Computed values

crystal	space group	system	theory	remark	result
isolated system of one neutral argon atom and one neutral gold atom	-	state: lowest found, ratio: interaction energy / unscreened nuclear repulsion energy	scalar-relativistic r2SCAN	not checked against measurements	V(r)/[Z₁Z₂e²/(4πε₀r)] at a separation of 0.3 Å 0.121; V(r)/[Z₁Z₂e²/(4πε₀r)] at a separation of 0.35 Å 0.0947; V(r)/[Z₁Z₂e²/(4πε₀r)] at a separation of 0.4 Å 0.0750; V(r)/[Z₁Z₂e²/(4πε₀r)] at a separation of 0.45 Å 0.0597; V(r)/[Z₁Z₂e²/(4πε₀r)] at a separation of 0.5 Å 0.0481; V(r)/[Z₁Z₂e²/(4πε₀r)] at a separation of 0.6 Å 0.0325
OH-terminated amorphous Al2O3 (7.2 OH nm⁻²)	-	reaction O-H* + Mo(NtBu)2(NMe2)2 → O-Mo(NtBu)2(NMe2)* + HNMe2 (Mo(NtBu)2(NMe2)2 = bis(tert-butylimido)bis(dimethylamido)molybdenum) at a full inhibitor layer of bis(dimethylamino)dimethylsilane (bound by SiMe2(NMe2)2 + H* → SiC4H12N* + C2H7N; 1.8 per nm²), less one molecule per cell,, cell footprint 1.11 nm², gas pressure set to 10 Pa	transition-state theory on HSE06-D3(BJ)//r2SCAN+rVV10	not checked against measurements; from a constrained structure, not a true saddle; one patch of a glass that a learned potential made; the slab has a lower form; the top may be a constrained point on the way into the layer; with estimated vibrations	log10(k_rev/s⁻¹) at 250 °C 8.4; log10 of the reaction probability per surface collision at 250 °C -2.3
interstitial hydrogen impurity just beneath the (110) face of copper	-	1.8 × 10¹⁴ H atoms/cm², most stable position down to a depth of 2.15 Å	rev-vdW-DF2	-	maximum displacement of the host atoms 0.09 Å; energy cost of distorting the host lattice 0.07 eV
layered hexagonal (held flat) GaN with Sc on 16.7% of the cation sites	-	clamped to the wurtzite phase's (0001) plane at 0% biaxial strain, one quasi-random Ga40Sc8N48 cell	r2SCAN+rVV10	-	effective coordination of Ga atoms 3.1; average bond length of Ga 1.851 Å; effective coordination of Sc atoms 4.0; average bond length of Sc 2.037 Å; effective coordination of N atoms 3.1; average bond length of N 1.872 Å
rutile-phase TiO2 containing 2 Mg and 4 Ta in place of Ti atoms per 12 formula units	-	lowest arrangement found, stress-free, space group Cmmm	r2SCAN+rVV10	not checked against measurements	Mg-site ECoN 6; maximum deviation of magnesium from its ideal crystallographic position 0.00 Å; average Ta bond length 1.974 Å; min. Ta bond length 1.907 Å; Ta-site ECoN 5.8; maximum deviation of tantalum from its ideal crystallographic position 0.07 Å
boron-doped germanium (Fd-3m) with a substitutional dopant concentration of 8.1×10²⁰ cm⁻³ (1.85 at.%)	-	r2SCAN cell size and shape kept as before doping, periodically spaced neutral dopants, local point group -43m	r2SCAN	not checked against measurements	average B nearest-neighbor distance 2.178 Å; displacement of the B atom from its ideal lattice site 0.00 Å; mean bond distance between the atom to be replaced and its first neighbours in the perfect host crystal 2.458 Å
Ta_4 cluster on monolayer WSe2	-	non-reacted adsorption configuration	PBEsol	the same calculation in r2SCAN+rVV10 missed its lab check	energy of the heaped or upright form less the flat-lying form -1.14 eV
interstitial O in a metal/insulator/metal stack of amorphous SiO2 between W(110) electrodes, with 1.8 more O per nm²	-	within the electrode, d = 3.6 Å from interface 1, 8.8×10¹³ cm^-2	HSE06	one site in one model; only its sign was checked against measurements	shift of the metal/oxide barrier for electrons (positive toward higher effective work function) 0.05 eV
a-InGaZnO4 obtained at a quenching rate of 3 K ps⁻¹	-	Ga atom (bonded to 4 O; 2.46 Å from the defect) at interstitial H (charge +1; as a hydroxyl; nearest metals Ga at 2.5 Å, Ga at 2.6 Å, In at 2.6 Å, In at 2.7 Å and In at 2.7 Å)	r2SCAN	such values missed their lab check; a learned potential made the glass	⁷¹Ga quadrupole coupling constant (C_Q) 14.9 MHz; asymmetry parameter η of the electric field gradient tensor 0.77
Al7BN8	Cm	vanadium (V, which isn't a vacancy) on Al's site, an ordered alloy, on the 4b site with 4 N neighbours at a mean 1.90 Å	DD-RSH-CAM	-	shortest V–N bond length, q = +2 1.72 Å; Δr(V) from the lattice site, q = +2 0.12 Å; shortest V–N bond length, q = +1 1.85 Å; Δr(V) from the lattice site, q = +1 0.07 Å; shortest V–N bond length, q = 0 1.92 Å; Δr(V) from the lattice site, q = 0 0.07 Å
the reaction SiF3CH3* → CH3* + SiF3* on Si-terminated NiSi2(111)	-	-	harmonic transition-state theory on RPBE//rev-vdW-DF2	the reactant is unbound in this method, so this means little	log₁₀ of the forward rate constant k_f (s⁻¹) at 200 °C -10.3; log₁₀ of the forward rate constant k_f (s⁻¹) at 300 °C -6.5; log₁₀ of the forward rate constant k_f (s⁻¹) at 400 °C -3.8
gas-phase dissociation n-C3F7I → CF2ICF2 + CF3	-	parent molecule: heptafluoro-1-iodopropane	ωB97M-V//ωB97X-D3(BJ)	not checked against measurements	bond cleavage energy at 0 K 3.91 eV